Calculated properties

Calculations on Sr2Cd2SbAsF2 (P4mm) with derived from HSE06 and from an estimate of the branch point (r²SCAN+rVV10) yield a shifted height of the branch point above the valence-band top of -0.25 eV. With derived from HSE06 and from an estimate of the branch point (r²SCAN+rVV10), we obtain for In3ClF2 (R3) a shifted height of the branch point above the valence-band top of 0.24 eV.